DFT results

With r2SCAN, we obtain for intergranular phosphorus diffusion along the Σ3(111)[1$\bar{1}$0] symmetrical tilt boundary in fcc iridium (remark: this method missed its lab check) a segregation energy from its most stable site in bulk Ir (negative if bound) of -0.18 eV.